Calculated properties

Q: What does r2SCAN give for Ti7Fe4Co2 [C2/m] (at 3 GPa) (remark: doubtful)?
A: The electronic DOS in a window of about ±0.4 eV centered on the Fermi energy is 0.904 states/eV per atom, the spin polarisation in the vicinity of the Fermi level is 0.33 % and the maximum spin magnetic moment on a single atom is 2.267 μB.

Task: estimate the rev-vdW-DF2 result for Ti4ZrSe10 [P-3m1] (+2.25% shear strain between [1-100] and [11-20]).
Answer: electronic DOS in a window of about ±0.4 eV centered on the Fermi energy 0.379 states/eV per atom, total energy per atom referenced to zero strain 1.621 meV/atom and shearing stress (τ) 1.017 GPa

Q: What does PBEsol give for cubic LuMn₆Se₈ [Fm-3m, cubic] (remark: not the ground state)?
A: The electronic DOS in a window of about ±0.4 eV centered on the Fermi energy is 0.894 states/eV per atom, the spin polarisation in the vicinity of the Fermi level is -64.01 %, the isotropic shear modulus μ (Hill approximation) is 8.94 GPa, the isotropic Young's modulus in the Voigt–Reuss–Hill (VRH) scheme is 25.02 GPa, the c11 is 56.70 GPa and the c12 is 33.86 GPa.

Q: What does r2SCAN give for monoclinic Ti₂RhNi₈ [C2/m, monoclinic]?
A: The electronic DOS in a window of about ±0.4 eV centered on the Fermi energy is 1.104 states/eV per atom.

Q: What does HSE06 give for orthorhombic La₃Pd₄Ga₄ [Immm, orthorhombic]?
A: The electronic DOS in a window of about ±0.4 eV centered on the Fermi energy is 0.594 states/eV per atom.

Q: What does PBEsol give for orthorhombic Ti₄PbN₂ [Cmcm, orthorhombic] (on the lattice of Ti4GeN2)?
A: The electronic DOS in a window of about ±0.4 eV centered on the Fermi energy is 0.461 states/eV per atom.

Q: What does r2SCAN+rVV10+SOC give for monoclinic HfTaTeSSe₂ [Pm, monoclinic] (-1.2% biaxial strain in the (001) plane)?
A: The electronic DOS in a window of about ±0.4 eV centered on the Fermi energy is 0.419 states/eV per atom.

Q: What does SCAN give for tetragonal Pd₂AuMg [P4₂/mmc, tetragonal] (+1.5% uniaxial strain along [110])?
A: The electronic DOS in a window of about ±0.4 eV centered on the Fermi energy is 0.291 states/eV per atom.

Q: What does r2SCAN give for rhombohedral ordered Ni₃Si₀.₅Ge₀.₅ [R-3m, rhombohedral]?
A: The electronic DOS in a window of about ±0.4 eV centered on the Fermi energy is 0.627 states/eV per atom.

Task: estimate the r2SCAN result for C14H18Ag2Cl4As2 [C2/m].
Answer: electronic DOS in a window of about ±0.4 eV centered on the Fermi energy 0.078 states/eV per atom

Task: estimate the PBEsol result for orthorhombic Cr₆FeCoB₄ [Amm2, orthorhombic] (+1.6% biaxial strain in the (001) plane).
Answer: electronic DOS in a window of about ±0.4 eV centered on the Fermi energy 0.782 states/eV per atom, total energy per atom referenced to zero strain 8.481 meV/atom and average in-plane stress (tensile positive) 9.490 GPa

Q: What does r2SCAN give for tetragonal SrLi₂SiTe₄ [P-42₁m, tetragonal] (remark: doubtful)?
A: The electronic DOS in a window of about ±0.4 eV centered on the Fermi energy is 0.368 states/eV per atom.